Calculated properties

- quartz (SiO$_2$) (P3$_2$21, No. 154), N–S complex (NO–SO), charge +1, atom: S with 1 N at 1.74 Å and 2 Si at 2.19 to 2.29 Å, part of the defect: r²SCAN ΔSCF (remark: such values missed their lab check, which had only other elements) S 2p core-level shift with respect to S_O in the 0 charge state 3.62 eV, initial-state component of the S 2p XPS chemical shift, referenced to sulfur substituting for oxygen in the 0 charge state 3.84 eV, core-hole screening contribution to the S 2p binding-energy shift with respect to substitutional S_O with charge 0 -0.22 eV